We ran r2SCAN+rVV10 on Al(111) with adsorbed N2O and no other surface species or termination layer (associative (non-dissociative) adsorption at 0.91 nm⁻²) (remark: at best metastable, as a reacted form is lower in r2SCAN+rVV10) and found that its surface deformation energy is 0.28 eV, its adsorbate preparation energy is 4.78 eV, its adsorbate-surface interaction energy relative to the deformed fragments is -6.46 eV, its change in nonlocal dispersion energy on adsorption is -0.17 eV, its ΔZPE_ads is -0.03 eV and its highest harmonic wavenumber of the adsorbate is 1083 cm⁻¹.
We ran harmonic transition-state theory on r2SCAN+rVV10//rev-vdW-DF2 on CH3CH2I* → CH2CH2I* + H* on acac-precovered Rh(111) (1.9 acac/nm²) (1.57 nm² cell, acac: acetylacetonate) (remark: the same calculation in rev-vdW-DF2 missed its lab check on clean surfaces' barriers; the slab's lower magnetic state isn't used) and found that its 200 °C forward rate constant, log10(k/s⁻¹) is 3.9, its 300 °C forward rate constant, log10(k/s⁻¹) is 5.4 and its 400 °C forward rate constant, log10(k/s⁻¹) is 6.4.
We ran binary-encounter-Bethe (BEB) theory on G0W0 levels//ωB97X-D3(BJ) on gaseous HfCp2 (name: bis(cyclopentadienyl)hafnium) (remark: not checked against measurements; a ground state's spin is unsure) and found that its total EI cross section (8 eV) is 1.68 Å², its total EI cross section (10 eV) is 3.45 Å², its total EI cross section (12 eV) is 5.65 Å², its total EI cross section (15 eV) is 9.38 Å², its total EI cross section (20 eV) is 15.7 Å² and its total EI cross section (30 eV) is 24.3 Å².
We ran harmonic transition-state theory on r2SCAN+rVV10//rev-vdW-DF2 on CH3OH* → CH2OH* + H* on Ir(111) already carrying 3.9 × 10¹⁴ CO/cm² (slab cell with a surface area of 1.03 nm²) (remark: the same calculation in rev-vdW-DF2 missed its lab check on clean surfaces' barriers; any barrier to entering the layer is left out) and found that its log₁₀ of the reaction probability per gas-surface collision at 300 °C, without blocking by the layer is -3.7.